First-principles data

Formula	Symmetry	Method	Result
CsSbB6O12	R3	r2SCAN+rVV10	frequency of the lowest-lying optic mode at the zone centre 76 cm^-1; ω_max(Γ) with LO–TO splitting 1519 cm^-1
InGaS2	P-1	r2SCAN+rVV10	frequency of the lowest-lying optic mode at the zone centre 58 cm^-1; ω_max(Γ) with LO–TO splitting 343 cm^-1
Y4O5Cl2	R-3m	r2SCAN+D4	frequency of the lowest-lying optic mode at the zone centre 53 cm^-1; ω_max(Γ) with LO–TO splitting 587 cm^-1; smallest eigenvalue of the total (electronic + ionic) static dielectric tensor 6.49
Ge2Sb2TeSe2S2	P-3m1	r2SCAN+rVV10	frequency of the lowest-lying optic mode at the zone centre -58 cm^-1; ω_max(Γ) with LO–TO splitting 261 cm^-1
HgGaAlSe4	I-4	r2SCAN+rVV10	frequency of the lowest-lying optic mode at the zone centre 52 cm^-1; ω_max(Γ) with LO–TO splitting 385 cm^-1
Cs2TiAs2	Ibam	r2SCAN+rVV10	frequency of the lowest-lying optic mode at the zone centre 42 cm^-1; ω_max(Γ) with LO–TO splitting 367 cm^-1
Cs2Te2S	P21	r2SCAN+rVV10	frequency of the lowest-lying optic mode at the zone centre 30 cm^-1; ω_max(Γ) with LO–TO splitting 329 cm^-1
K4Sr2As2O	I4/mmm	r2SCAN+rVV10	frequency of the lowest-lying optic mode at the zone centre 70 cm^-1; ω_max(Γ) with LO–TO splitting 397 cm^-1; mean infrared-active phonon frequency 105 cm^-1
PbAl2Te4	I422	r2SCAN+rVV10	frequency of the lowest-lying optic mode at the zone centre -36 cm^-1; ω_max(Γ) with LO–TO splitting 348 cm^-1
barium oxychloride	P63mc	r2SCAN+rVV10	frequency of the lowest-lying optic mode at the zone centre 46 cm^-1; ω_max(Γ) with LO–TO splitting 375 cm^-1; mean infrared-active phonon frequency 137 cm^-1
Tl2SnAs2Se6	P-3	r2SCAN+rVV10	frequency of the lowest-lying optic mode at the zone centre 30 cm^-1; maximum phonon frequency ω_max 281 cm^-1
alpha-germanium selenide	-	r2SCAN+rVV10	frequency of the lowest-lying optic mode at the zone centre 35 cm^-1; ω_max(Γ) with LO–TO splitting 236 cm^-1
antimony selenoiodide	Pmn21	r2SCAN+rVV10	frequency of the lowest-lying optic mode at the zone centre 26 cm^-1; ω_max(Γ) with LO–TO splitting 186 cm^-1
Rb6HgSe4	P63mc	r2SCAN+rVV10	frequency of the lowest-lying optic mode at the zone centre 36 cm^-1; ω_max(Γ) with LO–TO splitting 162 cm^-1; mean infrared-active phonon frequency 96 cm^-1
NaPd3H2	Cmmm	r2SCAN	frequency of the lowest-lying optic mode at the zone centre -52 cm^-1; ω_max(Γ) without LO-TO splitting 918 cm^-1
2H-CdI2	P-3m1	r2SCAN+rVV10	frequency of the lowest-lying optic mode at the zone centre 58 cm^-1; ω_max(Γ) with LO–TO splitting 150 cm^-1; smallest eigenvalue of the total (electronic + ionic) static dielectric tensor 5.28
RbNaSnF6	Pbcn	r2SCAN+rVV10	frequency of the lowest-lying optic mode at the zone centre 29 cm^-1; ω_max(Γ) with LO–TO splitting 613 cm^-1
LaY2Si	R-3m	PBEsol	frequency of the lowest-lying optic mode at the zone centre 40 cm^-1; ω_max(Γ) without LO-TO splitting 316 cm^-1; frequency of La vibrating in phase with its periodic images 46 cm^-1
RbPb2Br5	I4/mcm	r2SCAN+rVV10	frequency of the lowest-lying optic mode at the zone centre 31 cm^-1; ω_max(Γ) with LO–TO splitting 153 cm^-1; mean infrared-active phonon frequency 41 cm^-1
RbCuO	Cmcm	r2SCAN+rVV10	frequency of the lowest-lying optic mode at the zone centre 49 cm^-1; ω_max(Γ) with LO–TO splitting 662 cm^-1
TlC2O2	Fmmm	r2SCAN+rVV10	frequency of the lowest-lying optic mode at the zone centre -75 cm^-1; ω_max(Γ) with LO–TO splitting 1799 cm^-1
RbScBrCl2	Cmcm	r2SCAN+rVV10	frequency of the lowest-lying optic mode at the zone centre -13 cm^-1; ω_max(Γ) without LO-TO splitting 308 cm^-1
CsPb2ClF4	P4mm	r2SCAN+rVV10	frequency of the lowest-lying optic mode at the zone centre 34 cm^-1; ω_max(Γ) with LO–TO splitting 344 cm^-1; mean infrared-active phonon frequency 65 cm^-1
AlPO4	I-43d	r2SCAN+rVV10	frequency of the lowest-lying optic mode at the zone centre 55 cm^-1; ω_max(Γ) with LO–TO splitting 1253 cm^-1
CsI2Br	Pnma	r2SCAN+rVV10	frequency of the lowest-lying optic mode at the zone centre 28 cm^-1; ω_max(Γ) with LO–TO splitting 178 cm^-1
potassium beryllium phosphate	Pna21	r2SCAN+rVV10	frequency of the lowest-lying optic mode at the zone centre 28 cm^-1; ω_max(Γ) with LO–TO splitting 1262 cm^-1
Hg2SCN	C2/m	r2SCAN+D4	frequency of the lowest-lying optic mode at the zone centre 19 cm^-1; ω_max(Γ) with LO–TO splitting 2148 cm^-1
copper tantalum telluride	P-43m	r2SCAN+rVV10	frequency of the lowest-lying optic mode at the zone centre 64 cm^-1; maximum phonon frequency ω_max 228 cm^-1
K3AgCl4	R3m	r2SCAN+rVV10	frequency of the lowest-lying optic mode at the zone centre 37 cm^-1; ω_max(Γ) with LO–TO splitting 224 cm^-1; mean infrared-active phonon frequency 95 cm^-1
NaSrSb	Pnma	r2SCAN+rVV10	frequency of the lowest-lying optic mode at the zone centre 55 cm^-1; ω_max(Γ) with LO–TO splitting 200 cm^-1
SrPb2Se3	P-3m1	r2SCAN+rVV10	frequency of the lowest-lying optic mode at the zone centre 44 cm^-1; ω_max(Γ) with LO–TO splitting 192 cm^-1
TlBi(IO3)4	Cc	r2SCAN+rVV10	frequency of the lowest-lying optic mode at the zone centre 29 cm^-1; ω_max(Γ) with LO–TO splitting 809 cm^-1; smallest eigenvalue of the total (electronic + ionic) static dielectric tensor 21.01